| crystal | system | functional | remark | C_Q(¹⁷O) [MHz] |
|---|---|---|---|---|
| a-InZnO (In:Zn = 1:3) | O atom (bonded to 4 Zn; 3.08 Å from the defect) at interstitial H (charge -1; as a hydroxyl; nearest metals Zn at 2.3 Å, Zn at 2.5 Å, Zn at 2.7 Å, In at 2.7 Å and In at 2.7 Å) | HSE06 on r²SCAN geometries | such values missed their lab check; a learned potential made the glass; it may ionize in a larger cell; metals trap two of the electrons, and in HSE06 such forms are almost never as stable as charge +1 | -2.09 |
| amorphous Ga-Zn oxide (Ga:Zn = 1:2) | O atom (bonded to 1 Ga and 3 Zn; 3.42 Å from the defect) at an O vacancy holding two H (charge +2; as one H on metal and a hydroxyl; the missing O was bonded to 1 Ga and 3 Zn; nearest metals Zn at 1.7 Å, Zn at 2.0 Å, Zn at 2.9 Å, Ga at 3.0 Å and Zn at 3.1 Å) | LAK on r²SCAN geometries | such values missed their lab check; a learned potential made the glass; includes a lasting rearrangement of the glass | -1.90 |